DFT results

When LiRh3O6 [C2/m] is calculated with r²SCAN, the crystal density is 6.00 g cm⁻³, the energy above the convex hull of competing phases is 109 meV per atom, the crystal binding energy relative to isolated atoms is 4.54 eV atom⁻¹ and the DOS at the Fermi level is 0.57 per eV per atom.
We ran r²SCAN on Ti2NS2 [R-3m] and found that its formation energy is -1.60 eV atom⁻¹.
We ran r²SCAN+rVV10 on the (0001) surface of CsLa2Y2Te5 [P63/mmc] and found that its surface energy σ is 0.45 J/m².
When Sr$_{3}$SnO [P6$_{3}$/mmc] is calculated with HSE, the calculated band gap E$_{g}$ is 1.23 eV.